formula & case & functional & result \\
\hline
gaseous BCl3(NCMe)⁻ & doublet, anion of: (acetonitrile)trichloroboron & ωB97X-D3(BJ) & central atom–ligand distance d(B–Cl) 1.875 Å; d(B–N) 1.504 Å; angle between two B–Cl bonds 109 °; minimum Cl-B-N angle 108 °; widest Cl–B–N angle 113 ° \\
gas-phase insertion reaction of SiF₂ with BCl₃ giving BCl₂SiClF₂ & - & ωB97X-D3(BJ) & reacting B-Cl bond length in reactant 1 1.74 Å; B-Cl Mayer BO (reacting bond, reactant 1) 1.33; Hirshfeld partial charge on the B atom of the first reactant 0.16 e \\